| Compound | Symmetry | System | Theory | Result |
|---|---|---|---|---|
| hexagonal SnZnY | P63/mmc, No. 194 | Bi_Sn, 1 in 12 | DFT-PBEsol | average DOS within approximately ±0.4 eV of the Fermi level 0.240 states/eV per atom |
| trigonal BiPtBaO6 | P312, No. 149 | neutral Pt_i, 27-atom cell | DFT-PBEsol | average DOS within approximately ±0.4 eV of the Fermi level 0.282 states/eV per atom |
| tetragonal GaAlAg6Mg8 | I4/mmm, No. 139 | - | r2SCAN+rVV10 | average DOS within approximately ±0.4 eV of the Fermi level 0.280 states/eV per atom |
| Ba2TiRuO6 | I4/mmm | La substituting for Ba, 1 in 6 | BEEF-vdW | average DOS within approximately ±0.4 eV of the Fermi level 0.292 states/eV per atom; spin polarisation in the vicinity of the Fermi level -69.56 %; net μ_spin per cell 5.001 μ_B; largest on-site spin moment 1.232 μ_B |
| cubic SnRuBa2O6 | Fm-3m, No. 225 | - | DFT-PBEsol | average DOS within approximately ±0.4 eV of the Fermi level 0.384 states/eV per atom; spin polarisation in the vicinity of the Fermi level -70.93 %; largest on-site spin moment 1.204 μ_B |
| Sc3Rh7P4 | C2/m | - | vdW-DF-C09 | average DOS within approximately ±0.4 eV of the Fermi level 0.535 states/eV per atom |
| orthorhombic InNi4Sb | Cmcm, No. 63 | - | vdW-DF-C09 | average DOS within approximately ±0.4 eV of the Fermi level 0.685 states/eV per atom |
| hexagonal scandium monoselenide (ScSe) | P63/mmc, No. 194 | neutral Vac_Se (site 2 of 2), 32-atom cell | optB88-vdW | average DOS within approximately ±0.4 eV of the Fermi level 0.566 states/eV per atom |